Simulation summary

| crystal | symmetry | system | theory | remark | binding energy of interstitial H to the vacancy (positive if they attract, without zero-point energy) [eV] | binding energy of interstitial H to the vacancy (positive if they attract, with zero-point energy from r2SCAN) [eV] |
|---|---|---|---|---|---|---|
| tetragonal TiTaN2 | I41/amd | H trapped at a vacancy of Ti, H coordination: 1 N, host N off-site | RPBE on rescaled r2SCAN geometries | not checked against measurements; the real crystal is probably full of vacancies, unlike this ideal one | 1.15 | 1.10 |